crystal  space group  method  result
Cr2MnPbO8  C2/m  r2SCAN+U  effective electron mass at 3° to the c direction 1.8 m0; electron effective mass me* along the b direction 1.8 m0; effective mass of conduction electrons along a direction inclined 3° to the reciprocal lattice vector a* 2.4 m0
Ru2Fe3V4  P-3m1  r2SCAN meta-GGA  elastic tensor component C11 331 GPa; elastic tensor component C12 139 GPa; elastic tensor component C13 129 GPa; elastic tensor component C33 329 GPa; elastic tensor component C44 79.6 GPa; elastic tensor component C14 -9.2 GPa
C14H18CdO12S2  P-1  r2SCAN+rVV10 shifted to the HSE06 gap  lowest photon energy with direct absorption coefficient α_dir ≥ 1 μm⁻¹ 3.84 eV; calculated absorption onset relative to the band gap 0.16 eV; lowest photon energy with direct absorption coefficient α_dir ≥ 10 μm⁻¹ 4.72 eV; absorption coefficient at 589 nm from direct transitions 0.00 per μm; photovoltaic efficiency limit of a 0.5 μm film from direct optical transitions 0.2 %
Y6CP2Se3  C2/m  r2SCAN meta-GGA  spectral width of the hyperbolic regime 0.05 eV; avg. Im ε_inter for λ from 800 to 2500 nm 2.7
MnTlF6  P-1  r2SCAN+U  electron effective mass m* 2.10 m0
CrAg3Cl2F6  C2/m  r2SCAN+U  magnetic moment per atom 0.08 μB per atom
Rh2Ir  P-3m1  r2SCAN meta-GGA  Rh–Ir nearest-neighbor distance 2.69 Å
C14H8AsF8N3S  C2/c  r2SCAN+rVV10  magnitude of the S quadrupole coupling constant 28.9 MHz; highest ν_NQR(S) 14.8 MHz